Relaxed structures from a DFT study of randomly placed Ga atoms on Rh sites in Rh (Fm-3m); 2.9 per 100 lattice sites

They can include metastable forms, forms that only their symmetry keeps from distorting, and reference structures, such as a clean host or a free molecule. Many lattices were held, and may come from another functional. Learned potentials proposed many of the starting structures, and made any amorphous part.

A periodic cell (6 Ga and 202 Rh atoms), relaxed in PBEsol with the lattice free:
208
Lattice="3.7761 -9.4421 9.4428 3.7728 -7.559 -11.3354 13.2042 5.6638 0.0034" pbc="T T T"
Rh 5.677 -7.563 -9.45
Rh 7.535 -5.658 -9.417
Rh 11.324 -5.667 -9.448
Rh 9.436 -3.776 -9.439
Rh 13.198 -3.777 -9.446
Rh 17.001 -3.784 -9.447
Rh 15.096 -1.904 -9.444
Rh 11.32 -7.559 -7.555
Rh 5.671 -5.672 -7.566
Rh 9.437 -5.668 -7.553
Rh 13.203 -5.67 -7.556
Rh 16.986 -5.682 -7.552
Rh 11.32 -3.776 -7.554
Rh 15.103 -3.793 -7.57
Rh 13.208 -1.896 -7.551
Rh 15.087 -0.008 -7.551
Rh 5.65 -9.45 -7.543
Rh 9.438 -9.453 -7.544
Rh 3.773 -7.558 -7.549
Rh 7.553 -7.554 -7.548
Rh 7.549 -3.768 -7.544
Rh 5.664 -11.342 -5.663
Rh 9.432 -11.334 -5.668
Rh 7.549 -9.445 -5.672
Rh 11.327 -9.445 -5.663
Rh 5.656 -7.563 -5.67
Rh 9.434 -7.556 -5.665
Rh 13.201 -7.557 -5.672
Rh 16.98 -7.562 -5.671
Rh 3.781 -5.677 -5.682
Rh 7.543 -5.662 -5.657
Rh 11.315 -5.669 -5.66
Rh 15.091 -5.671 -5.672
Rh 5.655 -3.779 -5.667
Rh 9.435 -3.779 -5.664
Rh 13.209 -3.78 -5.674
Rh 16.971 -3.786 -5.659
Rh 7.552 -1.9 -5.686
Rh 11.319 -1.893 -5.664
Rh 15.096 -1.888 -5.665
Rh 13.199 -0.002 -5.668
Rh 9.432 -13.219 -3.781
Rh 7.537 -11.33 -3.787
Rh 11.317 -11.331 -3.777
Rh 15.095 -11.334 -3.783
Rh 5.665 -9.454 -3.779
Rh 9.441 -9.451 -3.781
Rh 16.98 -9.451 -3.776
Rh 13.199 -9.449 -3.781
Rh 3.779 -7.556 -3.771
Rh 7.548 -7.561 -3.783
Rh 11.322 -7.557 -3.773
Rh 15.091 -7.562 -3.783
Rh 18.867 -7.57 -3.773
Rh 5.656 -5.668 -3.782
Rh 9.446 -5.664 -3.779
Rh 13.208 -5.666 -3.781
Rh 16.979 -5.676 -3.777
Rh 3.771 -3.796 -3.791
Rh 7.543 -3.782 -3.781
Rh 11.314 -3.782 -3.774
Rh 15.097 -3.775 -3.783
Rh 5.673 -1.891 -3.794
Rh 9.425 -1.892 -3.774
Rh 13.207 -1.898 -3.78
Rh 7.542 -0.004 -3.791
Rh 11.319 -0.007 -3.774
Ga 15.087 -0.009 -3.783
Rh 13.198 1.886 -3.777
Rh 9.423 -15.089 -1.894
Rh 7.542 -13.213 -1.89
Rh 11.324 -13.224 -1.89
Rh 15.099 -13.205 -1.889
Rh 5.663 -11.342 -1.889
Rh 9.431 -11.335 -1.891
Rh 13.205 -11.335 -1.891
Rh 16.98 -11.341 -1.889
Rh 18.868 -9.453 -1.885
Rh 7.551 -9.449 -1.891
Rh 11.319 -9.441 -1.884
Rh 15.091 -9.445 -1.893
Rh 5.667 -7.562 -1.89
Rh 9.428 -7.553 -1.891
Rh 13.207 -7.557 -1.887
Rh 16.98 -7.563 -1.888
Rh 3.775 -5.675 -1.895
Rh 7.549 -5.675 -1.892
Rh 11.32 -5.67 -1.888
Rh 15.094 -5.669 -1.892
Rh 1.884 -3.788 -1.886
Rh 5.662 -3.785 -1.889
Rh 9.427 -3.777 -1.887
Rh 13.204 -3.78 -1.89
Rh 16.982 -3.783 -1.887
Ga 3.782 -1.933 -1.946
Rh 7.533 -1.881 -1.886
Rh 11.325 -1.901 -1.892
Rh 15.087 -1.9 -1.882
Rh 5.647 -0.006 -1.895
Rh 9.428 -0.01 -1.886
Rh 13.195 -0.01 -1.883
Rh 11.313 1.886 -1.883
Rh 13.217 3.772 -1.881
Rh 7.551 -15.111 0
Rh 9.431 -13.217 0
Rh 7.546 -11.331 0
Rh 11.32 -11.334 -0.002
Rh 15.089 -11.319 0.007
Rh 5.66 -9.448 -0.001
Rh 9.436 -9.448 -0.001
Rh 13.212 -9.448 0.003
Rh 16.983 -9.449 0.001
Rh 3.779 -7.558 -0.004
Rh 7.554 -7.565 -0.003
Rh 11.318 -7.553 -0.001
Rh 15.091 -7.556 -0.004
Rh 18.868 -7.565 0.007
Rh 5.673 -5.673 0.005
Rh 9.43 -5.659 -0.001
Rh 13.208 -5.667 0
Rh 16.982 -5.674 -0.003
Rh 3.772 -3.82 -0.004
Rh 7.538 -3.775 0
Rh 11.317 -3.777 0
Rh 15.094 -3.79 0.004
Rh 1.953 -1.859 -0.001
Rh 5.602 -1.866 0.003
Rh 9.422 -1.887 0.003
Rh 13.202 -1.9 0.002
Rh 0.023 -0.004 0
Rh 7.522 -0.007 0.005
Rh 11.312 -0.003 0.007
Rh 15.08 -0.012 -0.003
Ga 3.779 0.109 0
Rh 5.673 1.914 0.009
Rh 9.424 1.891 0.001
Rh 13.207 1.887 0.002
Rh 11.327 3.782 -0.004
Rh 7.55 -13.224 1.888
Rh 5.66 -11.328 1.882
Rh 9.43 -11.333 1.889
Rh 13.203 -11.331 1.892
Rh 7.549 -9.445 1.888
Rh 11.319 -9.438 1.887
Rh 15.085 -9.448 1.881
Rh 5.669 -7.561 1.892
Rh 13.206 -7.554 1.89
Rh 16.973 -7.56 1.892
Rh 9.43 -7.548 1.887
Rh 3.773 -5.673 1.89
Rh 7.547 -5.676 1.883
Rh 11.322 -5.666 1.888
Rh 15.098 -5.666 1.888
Rh 1.879 -3.787 1.883
Rh 5.664 -3.784 1.889
Rh 9.432 -3.777 1.888
Rh 13.208 -3.781 1.893
Rh 16.975 -3.775 1.888
Ga 3.773 -1.939 1.945
Rh 7.523 -1.9 1.895
Rh 11.321 -1.886 1.895
Rh 15.094 -1.902 1.889
Rh 5.656 0.004 1.893
Rh 9.43 -0.006 1.887
Rh 13.202 -0.01 1.892
Ga 11.311 1.892 1.885
Rh 5.662 -13.22 3.768
Rh 7.549 -11.333 3.779
Rh 5.657 -9.447 3.775
Rh 9.437 -9.441 3.774
Rh 13.208 -9.442 3.784
Rh 3.777 -7.55 3.773
Rh 11.322 -7.553 3.779
Rh 15.095 -7.558 3.771
Rh 7.544 -7.55 3.768
Rh 5.659 -5.665 3.779
Rh 9.436 -5.662 3.773
Rh 13.209 -5.668 3.782
Rh 16.975 -5.672 3.771
Rh 3.77 -3.795 3.792
Rh 7.546 -3.783 3.78
Rh 11.32 -3.772 3.775
Rh 15.097 -3.781 3.786
Rh 9.424 -1.889 3.775
Rh 13.206 -1.892 3.781
Rh 11.315 -0.006 3.785
Rh 15.092 -0.009 3.785
Rh 5.657 -11.346 5.653
Rh 7.551 -9.439 5.654
Rh 5.666 -7.557 5.665
Rh 9.433 -7.55 5.659
Rh 13.211 -7.555 5.671
Rh 3.777 -5.677 5.677
Rh 7.547 -5.657 5.655
Rh 11.32 -5.666 5.665
Rh 15.098 -5.658 5.678
Rh 9.435 -3.779 5.665
Rh 13.214 -3.785 5.666
Rh 16.984 -3.779 5.661
Rh 11.317 -1.899 5.67
Rh 15.091 -1.891 5.669
Rh 5.669 -9.443 7.548
Rh 7.555 -7.545 7.541
Rh 3.775 -7.551 7.553
Ga 11.316 -7.566 7.563
Rh 9.432 -5.661 7.552
Rh 13.206 -5.66 7.556
Rh 15.107 -3.763 7.554

A periodic cell (6 Ga and 202 Rh atoms), relaxed in PBEsol with the lattice free:
208
Lattice="3.773 -7.5517 -11.3307 -11.3258 3.7776 -7.5571 7.5511 11.3337 -3.7792" pbc="T T T"
Rh -1.887 3.787 -20.781
Rh -0.002 5.672 -20.775
Rh -5.67 -1.88 -18.891
Rh -3.772 0.004 -18.889
Rh -1.886 1.895 -18.888
Rh -3.775 3.781 -18.889
Rh -0.002 3.779 -18.895
Rh -1.887 5.669 -18.893
Rh 1.877 5.674 -18.875
Rh -0.004 7.563 -18.889
Rh -5.667 -3.775 -16.999
Rh -7.556 -1.887 -17.001
Rh -3.78 -1.888 -16.995
Rh -5.663 0.005 -17.001
Rh -1.888 -0.005 -16.99
Rh 1.881 0.002 -16.994
Rh -3.765 1.892 -17.006
Rh -0.007 1.894 -17.003
Rh 3.778 1.891 -16.995
Rh -1.884 3.789 -16.998
Rh 1.886 3.779 -16.998
Rh 5.656 3.781 -16.997
Rh -3.78 5.664 -17.002
Rh 0 5.67 -17.007
Rh 3.776 5.674 -16.998
Rh -1.896 7.558 -17.006
Rh 1.886 7.563 -17
Rh -0.004 9.447 -17.005
Rh -3.777 -3.776 -15.11
Rh -0.009 -3.772 -15.099
Rh -5.665 -1.885 -15.113
Rh -1.892 -1.88 -15.1
Rh 1.884 -1.891 -15.108
Rh -7.557 0.003 -15.123
Rh -3.772 0.004 -15.114
Rh 0.005 0.003 -15.115
Rh 3.774 0 -15.106
Rh -5.66 1.887 -15.113
Rh -1.888 1.895 -15.107
Rh 1.886 1.895 -15.11
Rh 5.663 1.891 -15.106
Rh -3.779 3.786 -15.125
Rh -0.002 3.777 -15.111
Rh 3.777 3.782 -15.109
Rh 7.555 3.774 -15.109
Rh -1.88 5.67 -15.117
Rh 1.886 5.661 -15.121
Rh 5.667 5.669 -15.113
Rh -3.778 7.556 -15.115
Rh -0.005 7.551 -15.117
Rh 3.77 7.562 -15.11
Rh -1.884 9.448 -15.11
Rh 1.888 9.445 -15.127
Rh -0.008 -5.664 -13.213
Rh -1.887 -3.773 -13.227
Rh 1.888 -3.773 -13.219
Rh -3.782 -1.885 -13.218
Rh 0.001 -1.889 -13.22
Rh 3.776 -1.881 -13.215
Rh -9.435 0.005 -13.223
Rh -5.672 0.014 -13.238
Rh -1.887 -0.007 -13.224
Rh 1.882 0.003 -13.221
Rh 5.663 0.005 -13.218
Rh -7.544 1.89 -13.228
Rh -3.77 1.898 -13.23
Rh -0.005 1.893 -13.216
Rh 3.774 1.894 -13.22
Rh 7.548 1.891 -13.216
Rh -5.662 3.779 -13.227
Rh -1.893 3.774 -13.233
Rh 1.887 3.784 -13.223
Rh 5.67 3.775 -13.22
Rh 9.436 3.784 -13.222
Rh -3.774 5.668 -13.224
Rh 0 5.669 -13.222
Rh 3.775 5.669 -13.226
Rh 7.547 5.667 -13.22
Rh -5.66 7.553 -13.222
Rh -1.885 7.552 -13.226
Ga 1.868 7.558 -13.205
Rh 5.652 7.556 -13.222
Rh -3.779 9.449 -13.237
Rh 0.003 9.452 -13.243
Rh -1.888 11.357 -13.249
Ga -1.875 9.506 -11.387
Rh 1.879 -5.658 -11.332
Rh 0 -3.775 -11.325
Rh 3.78 -3.779 -11.335
Rh -1.892 -1.891 -11.33
Rh 1.886 -1.889 -11.332
Rh 5.666 -1.885 -11.331
Rh -7.548 0.002 -11.337
Ga -3.776 0.005 -11.336
Rh -0.005 0.002 -11.332
Rh 3.775 -0.004 -11.339
Rh -9.439 1.909 -11.35
Rh -5.658 1.885 -11.326
Rh -1.884 1.892 -11.338
Rh 1.886 1.891 -11.329
Rh 5.655 1.893 -11.328
Rh -7.548 3.794 -11.337
Rh -3.779 3.773 -11.334
Rh 0.009 3.787 -11.33
Rh 3.771 3.788 -11.335
Rh 7.553 3.778 -11.325
Rh -5.661 5.669 -11.342
Rh -1.889 5.656 -11.343
Rh 1.88 5.656 -11.328
Rh 5.661 5.666 -11.335
Rh 9.432 5.673 -11.335
Rh -3.751 7.566 -11.328
Rh -0.025 7.564 -11.313
Rh 3.769 7.553 -11.325
Rh 7.54 7.566 -11.336
Rh -5.645 9.445 -11.33
Rh 1.867 9.453 -11.335
Rh 0.001 11.342 -11.334
Rh -3.776 11.351 -11.346
Rh -1.883 13.222 -11.334
Rh -5.673 -0.014 -9.451
Rh -7.55 1.898 -9.457
Rh 3.778 1.89 -9.452
Rh -5.645 7.557 -9.45
Rh -3.753 9.437 -9.457
Rh 1.893 -3.776 -9.438
Rh -3.774 -1.887 -9.439
Rh -0.003 -1.895 -9.449
Rh 3.773 -1.884 -9.444
Rh -1.887 0 -9.44
Rh 1.887 -0.001 -9.444
Rh 5.66 0.001 -9.445
Rh -3.772 1.894 -9.445
Rh -0.009 1.888 -9.438
Rh -9.437 3.782 -9.448
Rh -5.663 3.774 -9.445
Rh -1.889 3.785 -9.444
Rh 1.897 3.766 -9.431
Rh 5.66 3.78 -9.448
Rh -7.542 5.668 -9.439
Rh -3.777 5.655 -9.441
Rh 0.004 5.659 -9.441
Rh 3.776 5.669 -9.442
Rh 7.548 5.671 -9.445
Ga -1.883 7.509 -9.405
Rh 1.878 7.564 -9.449
Rh 5.664 7.562 -9.441
Rh -7.543 9.445 -9.448
Rh -0.02 9.438 -9.441
Rh 3.761 9.444 -9.446
Rh -1.882 11.336 -9.445
Rh 1.884 11.335 -9.436
Rh -0.004 13.233 -9.433
Rh -1.888 -1.891 -7.555
Rh 1.888 -1.884 -7.56
Rh -3.778 -0.007 -7.563
Rh 0 0.001 -7.551
Rh 3.778 0.001 -7.556
Ga -5.67 1.88 -7.555
Rh -1.898 1.891 -7.556
Rh 1.895 1.892 -7.562
Rh 5.66 1.892 -7.558
Rh -7.555 3.778 -7.556
Rh -3.774 3.782 -7.551
Rh -0.003 3.775 -7.554
Rh -5.667 5.664 -7.563
Rh 1.886 5.663 -7.556
Rh 5.66 5.668 -7.562
Rh 3.773 7.554 -7.558
Rh 7.541 7.562 -7.564
Rh 5.661 9.448 -7.555
Rh -0.002 11.334 -7.557
Rh 3.78 11.332 -7.554
Rh 1.891 13.215 -7.565
Rh 3.781 3.781 -7.548
Rh -1.883 5.655 -7.54
Rh -0.002 7.544 -7.544
Rh -3.78 7.554 -7.548
Rh 1.882 9.437 -7.546
Rh -1.887 9.459 -7.545
Rh 0.005 -1.881 -5.664
Rh -1.897 -0.007 -5.666
Rh 1.884 0 -5.671
Rh -3.771 1.884 -5.66
Ga 0.003 1.888 -5.664
Rh 3.77 1.892 -5.671
Rh -5.66 3.782 -5.667
Rh -1.893 3.773 -5.652
Rh 1.89 3.784 -5.665
Rh -3.783 5.663 -5.671
Rh 0.004 5.659 -5.661
Rh 3.784 5.672 -5.664
Rh 1.893 7.554 -5.664
Rh 5.659 7.552 -5.666
Rh 3.772 9.448 -5.674
Rh 7.554 9.438 -5.666
Rh 5.664 11.334 -5.671
Rh -0.004 0.003 -3.773
Rh -1.888 1.893 -3.774
Rh 1.9 1.888 -3.773
Rh 0.007 3.781 -3.769
Rh 3.781 3.782 -3.776
Rh 1.894 5.666 -3.776
Rh 3.775 7.557 -3.781
Rh 5.656 9.45 -3.781
Rh -0.006 1.891 -1.9
Rh 1.893 3.78 -1.889
Rh -0.002 0.001 -0.005

A periodic cell (6 Ga and 202 Rh atoms), relaxed in PBEsol with the lattice free:
208
Lattice="-0.0021 7.5505 11.332 -0.0018 -11.3255 7.5544 15.1133 0.0003 -0.0031" pbc="T T T"
Rh 0.002 -0.002 0.002
Rh 11.328 -0.001 0.001
Ga 3.825 -1.889 1.843
Rh 7.559 -1.891 1.891
Rh 11.332 -1.889 1.887
Rh 15.11 -1.885 1.866
Rh 1.891 -0.013 1.895
Rh 5.679 0 1.884
Rh 9.445 0 1.887
Rh 13.226 0 1.887
Rh 1.892 -5.656 3.775
Rh 5.673 -5.655 3.774
Rh 9.443 -5.667 3.781
Rh 13.216 -5.655 3.779
Rh 3.776 -3.767 3.775
Rh 7.551 -3.784 3.779
Rh 11.336 -3.788 3.775
Rh 15.106 -3.794 3.777
Ga 1.835 -1.887 3.828
Rh 5.671 -1.889 3.785
Rh 9.448 -1.887 3.776
Ga 13.227 -1.888 3.774
Rh 3.766 -0.018 3.767
Rh 7.553 0.008 3.775
Rh 11.337 0.01 3.776
Rh 15.105 0.019 3.781
Rh 1.895 1.882 3.775
Rh 5.672 1.878 3.776
Rh 9.441 1.892 3.774
Rh 13.212 1.885 3.778
Rh 1.89 -7.552 5.682
Rh 5.668 -7.551 5.662
Rh 9.438 -7.551 5.669
Rh 13.226 -7.552 5.666
Rh 0 -5.658 5.671
Rh 3.779 -5.66 5.675
Rh 7.549 -5.658 5.673
Rh 11.335 -5.661 5.673
Rh 1.88 -3.781 5.678
Rh 5.664 -3.771 5.665
Rh 9.449 -3.779 5.662
Rh 13.223 -3.766 5.671
Rh 3.785 -1.889 5.672
Rh 7.562 -1.888 5.668
Rh 11.328 -1.887 5.665
Rh 15.101 -1.887 5.692
Rh 1.881 0.002 5.679
Rh 5.663 -0.002 5.666
Rh 9.447 0.003 5.663
Rh 13.223 0.001 5.667
Rh -0.001 1.888 5.668
Rh 3.779 1.886 5.669
Rh 7.554 1.884 5.67
Rh 11.33 1.888 5.671
Rh 1.886 3.773 5.667
Rh 13.223 3.774 5.664
Rh 1.886 -9.449 7.546
Rh 13.219 -9.436 7.549
Rh 7.56 -7.55 7.546
Rh 3.777 -7.549 7.544
Rh 15.109 -7.55 7.55
Rh 5.67 -5.664 7.548
Rh 5.668 1.889 7.547
Rh 9.445 1.892 7.55
Rh 3.781 3.776 7.548
Rh 7.554 3.778 7.548
Rh 5.669 -9.439 7.559
Rh 9.446 -9.441 7.551
Rh 11.327 -7.551 7.551
Rh 1.885 -5.659 7.571
Rh 9.444 -5.662 7.556
Rh 13.218 -5.662 7.554
Rh -0.001 -3.775 7.561
Rh 3.781 -3.778 7.559
Rh 7.558 -3.779 7.557
Rh 11.323 -3.776 7.555
Rh 1.895 -1.881 7.555
Rh 5.67 -1.888 7.557
Rh 9.434 -1.888 7.554
Rh 13.213 -1.894 7.558
Rh 3.779 0.009 7.562
Rh 7.56 0.001 7.558
Rh 11.33 -0.002 7.554
Rh 15.104 0.002 7.555
Rh 1.883 1.889 7.559
Rh 13.224 1.894 7.554
Rh -0.001 3.78 7.551
Rh 11.333 3.782 7.552
Rh 3.775 -9.448 9.437
Rh 7.556 -9.433 9.429
Rh 11.335 -9.439 9.429
Rh 15.108 -9.44 9.436
Rh 1.889 -7.553 9.435
Rh 5.662 -7.555 9.439
Rh 9.438 -7.555 9.441
Rh 13.228 -7.554 9.436
Rh -0.003 -5.666 9.448
Rh 3.783 -5.668 9.445
Rh 7.55 -5.666 9.444
Rh 11.331 -5.668 9.445
Rh 1.886 -3.78 9.442
Rh 5.664 -3.779 9.441
Rh 9.444 -3.775 9.447
Rh 13.221 -3.784 9.434
Rh 3.773 -1.89 9.438
Rh 7.55 -1.89 9.435
Rh 11.338 -1.889 9.438
Rh 15.11 -1.889 9.441
Rh 1.892 0.011 9.441
Rh 5.669 0.004 9.441
Rh 9.437 0 9.437
Rh 13.22 0.009 9.446
Rh 3.787 1.886 9.438
Rh 7.554 1.892 9.442
Rh 11.327 1.887 9.44
Rh 15.109 1.892 9.445
Rh 1.886 3.763 9.443
Rh 5.67 3.774 9.441
Rh 9.447 3.772 9.44
Rh 13.219 3.77 9.436
Rh 3.77 5.662 9.447
Rh 7.566 5.663 9.434
Rh 11.338 5.663 9.448
Rh 15.11 5.664 9.437
Rh 3.773 -7.568 11.33
Rh 7.55 -7.562 11.332
Rh 11.339 -7.558 11.329
Rh 15.109 -7.558 11.327
Ga 1.889 -5.658 11.343
Rh 5.658 -5.667 11.332
Rh 9.441 -5.669 11.326
Rh 13.228 -5.661 11.331
Rh 3.785 -3.768 11.33
Rh 7.551 -3.771 11.328
Rh 11.333 -3.775 11.33
Rh 15.105 -3.772 11.33
Rh 1.884 -1.892 11.333
Rh 5.677 -1.881 11.322
Rh 9.446 -1.89 11.329
Rh 13.213 -1.883 11.327
Rh 0.002 -0.004 11.324
Rh 3.776 0.001 11.332
Rh 7.555 -0.004 11.326
Rh 11.331 -0.004 11.326
Rh 1.884 1.897 11.331
Rh 5.665 1.888 11.334
Rh 9.449 1.888 11.327
Rh 13.222 1.888 11.326
Rh 0.001 3.773 11.337
Rh 3.787 3.767 11.316
Rh 7.553 3.775 11.326
Rh 11.33 3.775 11.331
Rh 1.89 5.664 11.322
Rh 5.679 5.664 11.314
Rh 9.436 5.664 11.32
Rh 13.221 5.666 11.322
Rh 5.663 -7.548 13.218
Rh 9.444 -7.548 13.217
Rh 3.777 -5.659 13.218
Rh 7.557 -5.658 13.209
Rh 11.332 -5.66 13.217
Rh 15.102 -5.662 13.222
Rh 1.888 -3.778 13.218
Rh 5.661 -3.774 13.219
Rh 9.439 -3.78 13.217
Rh 13.226 -3.773 13.22
Rh 3.781 -1.885 13.214
Rh 7.554 -1.884 13.224
Rh 11.328 -1.888 13.22
Rh 15.106 -1.89 13.209
Rh 1.879 0.005 13.219
Rh 5.66 0.006 13.218
Rh 9.444 0.003 13.218
Ga 13.23 0.008 13.22
Rh -0.001 1.888 13.22
Rh 3.771 1.899 13.221
Rh 7.563 1.881 13.211
Rh 11.327 1.889 13.213
Rh 1.904 3.814 13.232
Rh 5.674 3.771 13.212
Rh 9.438 3.78 13.218
Rh 13.226 3.767 13.212
Rh 1.887 -5.659 15.106
Rh 5.678 -5.667 15.115
Rh 9.44 -5.66 15.109
Rh 13.215 -5.667 15.122
Rh 3.782 -3.78 15.107
Rh 7.551 -3.774 15.105
Rh 11.333 -3.772 15.107
Rh 15.104 -3.773 15.104
Ga 1.886 -1.893 15.094
Rh 5.658 -1.884 15.101
Rh 9.444 -1.884 15.106
Rh 13.228 -1.887 15.101
Rh 0 0.007 15.123
Rh 3.771 0.014 15.114
Rh 7.553 0.011 15.109
Rh 11.335 0.007 15.112
Rh 1.884 -3.766 16.996
Rh 5.665 -3.774 16.995
Rh 9.446 -3.769 16.989
Rh 13.22 -3.772 17.002
Rh 3.778 -1.885 16.986
Rh 7.548 -1.891 16.994
Rh 11.331 -1.886 16.991
Rh 15.106 -1.889 16.993
Rh 3.782 -3.77 18.871
Rh 7.553 -3.775 18.88
